Calculated properties

At the harmonic transition-state theory on rev-vdW-DF2 level, the reaction NH* → H* + N* on Al/Ni-terminated NiAl(110) precovered with 7.5 Al(CH3) per nm² (0.94 nm² cell) (remark: this method missed its lab check on clean surfaces' barriers; an adsorbed state may be short-lived; the barrier may be too high, as the path starts above the reactants' lowest state; the surface itself rearranges; the layer rearranges into a higher form than its reference, and a lower one may exist) shows a log10 of the forward rate constant in s⁻¹ (200 °C) of -14.6, a log10 of the forward rate constant in s⁻¹ (300 °C) of -9.7 and a log10 of the forward rate constant in s⁻¹ (400 °C) of -6.2.
According to harmonic transition-state theory on optB88-vdW//rev-vdW-DF2, the reaction SiH2Cl2* → SiH2Cl* + Cl* on Ni-terminated δ-Ni2Si(100) (axes b < a < c) precovered with 2.9 CH2CHCH2 per nm² (1.05 nm² cell) (remark: the same calculation in rev-vdW-DF2 missed its lab check on clean surfaces' barriers; the layer rearranges into a higher form than its reference, and a lower one may exist) has a log10 of the forward rate constant in s⁻¹ (200 °C) of 2.4, a log10 of the forward rate constant in s⁻¹ (300 °C) of 4.3, a log10 of the forward rate constant in s⁻¹ (400 °C) of 5.6, a log10 of the backward rate constant in s⁻¹ (300 °C, per site at unit coverages) of 2.4 and a log10 of the reaction probability per collision from the gas (300 °C, if the layer doesn't block it) of -2.4.
At the harmonic transition-state theory on RPBE//rev-vdW-DF2 level, Ir(CH2CHCH2)(CO)3* → Ir(CO)3* + CH2CHCH2* on Ir(211) with 2.2 CH2CHCH2/nm² preadsorbed (1.82 nm² cell) (remark: it may split as it lands; only an estimate, as no saddle converged; may be too fast, as any rise to the separated fragments isn't counted) shows a log10 of the forward rate constant in s⁻¹ (200 °C) of 7.3, a log10 of the forward rate constant in s⁻¹ (300 °C) of 8.3 and a log10 of the forward rate constant in s⁻¹ (400 °C) of 9.0.
At the harmonic transition-state theory on r2SCAN+rVV10//rev-vdW-DF2 level, the reaction NbI5* → NbI4* + I* on Si-terminated NbSi2(10-12) precovered with 13.7 Si per nm² (1.53 nm² cell) (remark: the same calculation in rev-vdW-DF2 missed its lab check on clean surfaces' barriers; the surface itself rearranges; the layer has a lower arrangement that the search missed; the barrier may be too high, as the path starts above the reactants' lowest state; no saddle was found on the path; may be too fast, as any rise to the separated fragments isn't counted) shows a log10 of the forward rate constant in s⁻¹ (200 °C) of 7.5, a log10 of the forward rate constant in s⁻¹ (300 °C) of 8.7 and a log10 of the forward rate constant in s⁻¹ (400 °C) of 9.5.
According to harmonic transition-state theory on RPBE//rev-vdW-DF2, the reaction NH2* + O* → NH* + OH* on Al/Cu-terminated θ-CuAl2(101) has a log10 of the forward rate constant in s⁻¹ (200 °C, per site at unit coverages) of -1.9, a log10 of the forward rate constant in s⁻¹ (300 °C, per site at unit coverages) of 0.6, a log10 of the forward rate constant in s⁻¹ (400 °C, per site at unit coverages) of 2.4 and a log10 of the backward rate constant in s⁻¹ (300 °C, per site at unit coverages) of 4.1.
At the harmonic transition-state theory on optB88-vdW//rev-vdW-DF2 level, O transfer from RhO(chd)* to the Rh(100) surface, forming Rh(chd)* (chd: 1,3-cyclohexadiene) (remark: the same calculation in rev-vdW-DF2 missed its lab check on barriers) shows a log10 of the forward rate constant in s⁻¹ (200 °C) of 10.8, a log10 of the forward rate constant in s⁻¹ (300 °C) of 11.2, a log10 of the forward rate constant in s⁻¹ (400 °C) of 11.5 and a log10 of the backward rate constant in s⁻¹ (300 °C, per site at unit coverages) of 10.1.
According to harmonic transition-state theory on rev-vdW-DF2, the reaction Al(CH3)3* → Al(CH3)2* + CH3* on Mo(321) precovered with 7.2 CH3 per nm² (1.11 nm² cell) (remark: this method missed its lab check on clean surfaces' barriers; it may split as it lands; the saddle has no imaginary mode on a rigid slab; the layer rearranges into a higher form than its reference, and a lower one may exist; the search may have missed a lower arrangement of the layer; may be too fast, as any rise to the separated fragments isn't counted) has a log10 of the forward rate constant in s⁻¹ (200 °C) of 1.1, a log10 of the forward rate constant in s⁻¹ (300 °C) of 2.6 and a log10 of the forward rate constant in s⁻¹ (400 °C) of 3.6.
At the harmonic transition-state theory on rev-vdW-DF2 level, SiClI2* dissociation into SiClI* and I* on the Si-terminated C49-TiSi2(021) surface (a < c < b) (remark: this method missed its lab check on barriers; the surface itself rearranges; an adsorbate has partly split; further bonds break past the saddle) shows a log10 of the forward rate constant in s⁻¹ (200 °C) of 10.8, a log10 of the forward rate constant in s⁻¹ (300 °C) of 11.1 and a log10 of the forward rate constant in s⁻¹ (400 °C) of 11.3.
According to harmonic transition-state theory on rev-vdW-DF2, the H-elimination step cyclo[C(CH3)CH2CH2CH2CH]* → cyclo[C(CH3)CH2CH2CHCH]* + H* on a HfN(100) slab with Hf/N termination (remark: this method missed its lab check on barriers) has a log10 of the forward rate constant in s⁻¹ (200 °C) of 5.5, a log10 of the forward rate constant in s⁻¹ (300 °C) of 6.9, a log10 of the forward rate constant in s⁻¹ (400 °C) of 7.8, a log10 of the backward rate constant in s⁻¹ (300 °C, per site at unit coverages) of 3.6 and a log10 of the reaction probability per collision from the gas (300 °C) of -2.0.
At the harmonic transition-state theory on rev-vdW-DF2 level, the reaction Ru(Me-amd)2(CO)2* → Ru(Me-amd)2(CO)* + CO* on Ru(10-15) precovered with 10.6 B per nm² (1.69 nm² cell, Me-amd: N,N'-dimethylacetamidinate) (remark: this method missed its lab check on clean surfaces' barriers; the surface itself rearranges; a bond is so stretched that an adsorbate may be little more than its pieces; the barrier may be far too high, as the path may not begin at the reactant's lowest pose; the saddle has no imaginary mode on a rigid slab; the search may have missed a lower arrangement of the layer; may be too fast, as any rise to the separated fragments isn't counted) shows a log10 of the forward rate constant in s⁻¹ (200 °C) of 8.9, a log10 of the forward rate constant in s⁻¹ (300 °C) of 9.5 and a log10 of the forward rate constant in s⁻¹ (400 °C) of 9.9.
According to harmonic transition-state theory on rev-vdW-DF2, scission of surface-bound Ru(CH3)F4 into surface-bound RuF4 and CH3 on the Al/Ru termination of RuAl(110) (remark: this method missed its lab check on barriers; the barrier may be far too high, as the top wasn't joined to the reactant; no saddle, as the path falls straight to the products) has a log10 of the forward rate constant in s⁻¹ (200 °C) of 8.2, a log10 of the forward rate constant in s⁻¹ (300 °C) of 8.9, a log10 of the forward rate constant in s⁻¹ (400 °C) of 9.4 and a log10 of the backward rate constant in s⁻¹ (300 °C, per site at unit coverages) of 4.9.
At the harmonic transition-state theory on RPBE//rev-vdW-DF2 level, AlCl3* → AlCl2* + Cl* on Al/Ir-terminated IrAl(110) with 2.9 preadsorbed CH2CHCH2 per nm² (1.02 nm² cell) (remark: the saddle has no imaginary mode on a rigid slab; may be too fast, as any rise to the separated fragments isn't counted) shows a log10 of the forward rate constant in s⁻¹ (200 °C) of 6.2, a log10 of the forward rate constant in s⁻¹ (300 °C) of 7.3, a log10 of the forward rate constant in s⁻¹ (400 °C) of 8.0 and a log10 of the reaction probability per collision from the gas (300 °C, if the layer doesn't block it) of -1.4.
According to harmonic transition-state theory on rev-vdW-DF2, the reaction SiIN(CH3)2* → SiN(CH3)2* + I* on Si/Ti-terminated Ti5Si3(0001) (remark: this method missed its lab check on barriers; the program warned about an electronic state) has a log10 of the forward rate constant in s⁻¹ (200 °C) of 2.6, a log10 of the forward rate constant in s⁻¹ (300 °C) of 4.4, a log10 of the forward rate constant in s⁻¹ (400 °C) of 5.6 and a log10 of the backward rate constant in s⁻¹ (300 °C, per site at unit coverages) of -4.4.
According to harmonic transition-state theory on optB88-vdW//rev-vdW-DF2, the reaction AlH(acac)* → Al(acac)* + H* on Al/Cu-terminated η2-CuAl(001) (axes b < c < a) (acac: acetylacetonate) (remark: the same calculation in rev-vdW-DF2 missed its lab check on barriers) has a log10 of the forward rate constant in s⁻¹ (200 °C) of 0.7, a log10 of the forward rate constant in s⁻¹ (300 °C) of 2.9, a log10 of the forward rate constant in s⁻¹ (400 °C) of 4.5 and a log10 of the backward rate constant in s⁻¹ (300 °C, per site at unit coverages) of 7.3.
According to harmonic transition-state theory on r2SCAN+rVV10//rev-vdW-DF2, SiN(CH3)2* + H* → HN(CH3)2* + Si* on Si-terminated HfSi(210) (axes b < c < a) (remark: the same calculation in rev-vdW-DF2 missed its lab check on barriers) has a log10 of the forward rate constant in s⁻¹ (200 °C, per site at unit coverages) of -3.6, a log10 of the forward rate constant in s⁻¹ (300 °C, per site at unit coverages) of -0.6, a log10 of the forward rate constant in s⁻¹ (400 °C, per site at unit coverages) of 1.5 and a log10 of the backward rate constant in s⁻¹ (300 °C, per site at unit coverages) of -1.9.
According to harmonic transition-state theory on rev-vdW-DF2, cleavage of SiHCl3* into SiCl3* + H* on a CoSi2(111) slab terminated by Si and pre-covered by 3.4 acac per nm² (1.49 nm² cell, acac: acetylacetonate) (remark: this method missed its lab check on clean surfaces' barriers; the layer rearranges into a lower form than its reference; the layer has a lower arrangement that the search missed; counts from the reactant's rearranged layer; the barrier may be too low, as DFT didn't follow the whole path; a lower path may have been missed; may be too fast, as any rise to the separated fragments isn't counted) has a log10 of the forward rate constant in s⁻¹ (200 °C) of -9.3, a log10 of the forward rate constant in s⁻¹ (300 °C) of -5.5 and a log10 of the forward rate constant in s⁻¹ (400 °C) of -2.8.
At the harmonic transition-state theory on rev-vdW-DF2 level, the reaction cyclo[CH2CH2CH2CH2CH]* → cyclo[CH2CH2CH2CHCH]* + H* on Mo/N-terminated β-Mo2N(001) (remark: this method missed its lab check on barriers) shows a log10 of the forward rate constant in s⁻¹ (200 °C) of 9.8, a log10 of the forward rate constant in s⁻¹ (300 °C) of 10.3, a log10 of the forward rate constant in s⁻¹ (400 °C) of 10.7 and a log10 of the backward rate constant in s⁻¹ (300 °C, per site at unit coverages) of 5.6.
At the harmonic transition-state theory on optB88-vdW//rev-vdW-DF2 level, CH3CH(CH3)O* dissociation to CH3C(CH3)O* + H* at the (111) surface of platinum (remark: the same calculation in rev-vdW-DF2 missed its lab check on barriers) shows a log10 of the forward rate constant in s⁻¹ (200 °C) of 12.3, a log10 of the forward rate constant in s⁻¹ (300 °C) of 12.5, a log10 of the forward rate constant in s⁻¹ (400 °C) of 12.6 and a log10 of the backward rate constant in s⁻¹ (300 °C, per site at unit coverages) of 5.8.
At the harmonic transition-state theory on optB88-vdW//rev-vdW-DF2 level, the reaction Al(CH3)Cl* → AlCl* + CH3* on Co(0001) (remark: the same calculation in rev-vdW-DF2 missed its lab check on barriers) shows a log10 of the forward rate constant in s⁻¹ (200 °C) of 7.8, a log10 of the forward rate constant in s⁻¹ (300 °C) of 8.5, a log10 of the forward rate constant in s⁻¹ (400 °C) of 9.0 and a log10 of the backward rate constant in s⁻¹ (300 °C, per site at unit coverages) of 8.4.
According to harmonic transition-state theory on RPBE//rev-vdW-DF2, Al(CH3CH(CH2)CH3)Br2* -> AlBr2* + CH3CH(CH2)CH3* on D023-ZrAl3(110), Al terminated has a log10 of the forward rate constant in s⁻¹ (200 °C) of 7.8, a log10 of the forward rate constant in s⁻¹ (300 °C) of 8.6, a log10 of the forward rate constant in s⁻¹ (400 °C) of 9.1, a log10 of the backward rate constant in s⁻¹ (300 °C, per site at unit coverages) of 8.4 and a log10 of the reaction probability per collision from the gas (300 °C) of -1.3.
At the harmonic transition-state theory on r2SCAN+rVV10//rev-vdW-DF2 level, SiCl3N(CH3)2* → N(CH3)2* + SiCl3* on the Si-terminated ZrSi2(021) surface (c < a < b) (remark: the same calculation in rev-vdW-DF2 missed its lab check on barriers; a lower path, on which other bonds change too, may exist; only an estimate, as no saddle converged) shows a log10 of the forward rate constant in s⁻¹ (200 °C) of -3.4, a log10 of the forward rate constant in s⁻¹ (300 °C) of -0.6, a log10 of the forward rate constant in s⁻¹ (400 °C) of 1.3, a log10 of the backward rate constant in s⁻¹ (300 °C, per site at unit coverages) of -12.1 and a log10 of the reaction probability per collision from the gas (300 °C) of -12.5.
According to harmonic transition-state theory on RPBE//rev-vdW-DF2, Ru(PF3)2* ⟶ Ru(PF3)* + PF3* on Ru/Si-terminated RuSi(110) with the CsCl structure and an Si areal density of 14.4 per nm² (0.97 nm² cell) (remark: the surface itself rearranges; the layer rearranges into a higher form than its reference, and a lower one may exist; the barrier may be too high, as the path starts above the reactants' lowest state) has a log10 of the forward rate constant in s⁻¹ (200 °C) of -1.4, a log10 of the forward rate constant in s⁻¹ (300 °C) of 1.3 and a log10 of the forward rate constant in s⁻¹ (400 °C) of 3.3.
According to harmonic transition-state theory on r2SCAN+rVV10//rev-vdW-DF2, the reaction CoH(PF3)4* → CoH(PF3)3* + PF3* on Co/Si-terminated CoSi(100) precovered with 3.8 I per nm² (1.56 nm² cell) (remark: the same calculation in rev-vdW-DF2 missed its lab check on clean surfaces' barriers; the search may have missed a lower arrangement of the layer; the slab's lower magnetic state isn't used; may be too fast, as any rise to the separated fragments isn't counted) has a log10 of the forward rate constant in s⁻¹ (200 °C) of -3.6, a log10 of the forward rate constant in s⁻¹ (300 °C) of -0.8, a log10 of the forward rate constant in s⁻¹ (400 °C) of 1.1 and a log10 of the reaction probability per collision from the gas (300 °C, if the layer doesn't block it) of -11.2.
According to harmonic transition-state theory on optB88-vdW//rev-vdW-DF2, the reaction Ti(HN(CH3)2)(N(CH3)2)2Cp(NH)* → Ti(N(CH3)2)2Cp(NH)* + HN(CH3)2* on N/Ti-terminated TiN(100) (remark: the same calculation in rev-vdW-DF2 missed its lab check on barriers; only an estimate, as no saddle converged) has a log10 of the forward rate constant in s⁻¹ (200 °C) of 11.9, a log10 of the forward rate constant in s⁻¹ (300 °C) of 12.3, a log10 of the forward rate constant in s⁻¹ (400 °C) of 12.6 and a log10 of the backward rate constant in s⁻¹ (300 °C, per site at unit coverages) of 6.9.
According to harmonic transition-state theory on RPBE//rev-vdW-DF2, SiHCl3* dissociation to SiHCl2* + Cl* on the (112) face of Si-terminated tetragonal WSi2 carrying 9.6 CO per nm² (1.24 nm² cell) (remark: the surface itself rearranges; the layer rearranges into a lower form than its reference; the layer has a lower arrangement that the search missed; counts from the reactant's rearranged layer; the top may be too high, as its layer is in a higher form than the reactant's; the search may have missed a lower arrangement of the layer; may include a further rebuilding of the surface; the layer is metastable; the reactant is unbound in this method, so this means little) has a log10 of the forward rate constant in s⁻¹ (200 °C) of -9.1, a log10 of the forward rate constant in s⁻¹ (300 °C) of -5.5 and a log10 of the forward rate constant in s⁻¹ (400 °C) of -2.9.
At the harmonic transition-state theory on rev-vdW-DF2 level, the elementary step AlCl3* → AlCl2* + Cl* on Al3Ta(110) (Al termination) with N(CH3)2 pre-adsorbed at 3.6 per nm² (1.4 nm² cell) (remark: this method missed its lab check on clean surfaces' barriers; no saddle, and the path may rise further; may be too fast, as any rise to the separated fragments isn't counted) shows a log10 of the forward rate constant in s⁻¹ (200 °C) of 3.0, a log10 of the forward rate constant in s⁻¹ (300 °C) of 4.7, a log10 of the forward rate constant in s⁻¹ (400 °C) of 5.8 and a log10 of the reaction probability per collision from the gas (300 °C, if the layer doesn't block it) of 0.0.
According to harmonic transition-state theory on r2SCAN+rVV10//rev-vdW-DF2, surface reaction SiH3CH3* → CH3* + SiH3* over Si-terminated tetragonal MoSi2(112) pre-covered by 2.4 adsorbed (CH3)3CN per square nanometre (1.65 nm² cell) (remark: the same calculation in rev-vdW-DF2 missed its lab check on clean surfaces' barriers; a structure isn't fully relaxed; the barrier may be too low, as DFT didn't follow the whole path) has a log10 of the forward rate constant in s⁻¹ (200 °C) of -6.5, a log10 of the forward rate constant in s⁻¹ (300 °C) of -3.1, a log10 of the forward rate constant in s⁻¹ (400 °C) of -0.7, a log10 of the backward rate constant in s⁻¹ (300 °C, per site at unit coverages) of -5.9 and a log10 of the reaction probability per collision from the gas (300 °C, if the layer doesn't block it) of -15.8.
At the harmonic transition-state theory on r2SCAN+rVV10//rev-vdW-DF2 level, the reaction Si3H8* → SiH3SiHSiH3* + H* on Sc/Si-terminated ScSi(010) (axes c < a < b) (remark: the same calculation in rev-vdW-DF2 missed its lab check on barriers; it probably has a faster way to split) shows a log10 of the forward rate constant in s⁻¹ (200 °C) of 9.0, a log10 of the forward rate constant in s⁻¹ (300 °C) of 10.1, a log10 of the forward rate constant in s⁻¹ (400 °C) of 10.9, a log10 of the backward rate constant in s⁻¹ (300 °C, per site at unit coverages) of 7.8 and a log10 of the reaction probability per collision from the gas (300 °C) of 0.0.
According to harmonic transition-state theory on r2SCAN+rVV10//rev-vdW-DF2, the HF* → F* + H* step on Si-terminated Mo3Si(110) carrying a preadsorbed fluorine density of 8.9 per nm² (1.35 nm² cell) (remark: the same calculation in rev-vdW-DF2 missed its lab check on clean surfaces' barriers; the surface itself rearranges) has a log10 of the forward rate constant in s⁻¹ (200 °C) of 4.8, a log10 of the forward rate constant in s⁻¹ (300 °C) of 6.3, a log10 of the forward rate constant in s⁻¹ (400 °C) of 7.3 and a log10 of the backward rate constant in s⁻¹ (300 °C, per site at unit coverages) of 1.0.
At the harmonic transition-state theory on r2SCAN+rVV10//rev-vdW-DF2 level, the reaction NH2* + O* → NH* + OH* on Al-terminated Ni2Al3(10-11) (remark: the same calculation in rev-vdW-DF2 missed its lab check on barriers) shows a log10 of the forward rate constant in s⁻¹ (200 °C, per site at unit coverages) of 0.6, a log10 of the forward rate constant in s⁻¹ (300 °C, per site at unit coverages) of 2.7, a log10 of the forward rate constant in s⁻¹ (400 °C, per site at unit coverages) of 4.2 and a log10 of the backward rate constant in s⁻¹ (300 °C, per site at unit coverages) of 8.6.
At the harmonic transition-state theory on r2SCAN+rVV10//rev-vdW-DF2 level, the reaction Ta(N(CH3)2)5(NH2)* → Ta(HN(CH3)2)(N(CH3)2)4(NH)* on N-terminated ε-TaN(10-11) (remark: the same calculation in rev-vdW-DF2 missed its lab check on barriers; only an estimate, as no saddle converged; further bonds break past the saddle) shows a log10 of the forward rate constant in s⁻¹ (200 °C) of -2.9, a log10 of the forward rate constant in s⁻¹ (300 °C) of -0.2, a log10 of the forward rate constant in s⁻¹ (400 °C) of 1.6 and a log10 of the backward rate constant in s⁻¹ (300 °C) of -1.2.